First-principles data

Compound & Symmetry & Method & Enthalpy of formation [eV/atom] & lab value \\
\hline
Y6Au5Sn & Cmmm, orthorhombic & DFT-r2SCAN & -0.9 & - \\
MnAl & Pmma, orthorhombic & DFT-r2SCAN & -0.3 & MnAl (phase not stated): formation enthalpy -43.4 kJ/mol \\
AgPu(SO4)2 & C2/m, monoclinic & r2SCAN+U & -1.9 & - \\
Tl2Te2Se3 & C2/m, monoclinic & r2SCAN+rVV10 & -0.2 & - \\
Sr4Cu2Mn3O8Se2 & I4/mmm, tetragonal & DFT-r2SCAN & -2.2 & - \\
PdPtCu14 & Amm2, orthorhombic & DFT-r2SCAN & 0.0 & - \\
NiSe2O5 & C2/c, monoclinic & r2SCAN+U & -1.0 & - \\
CaAtF & P4/nmm, tetragonal & r2SCAN+rVV10 & -2.9 & - \\